| Compound | Space group | Functional | Remark | Result |
|---|---|---|---|---|
| Ge4SSeTe2 | R3m | r²SCAN | without LO-TO splitting | top optical phonon 238 cm⁻¹ |
| Au2InAg2Sb | #115 | PBEsol | - | resistivity times mean free path, ρλ (along c) 17.32 10⁻¹⁶ Ω m² |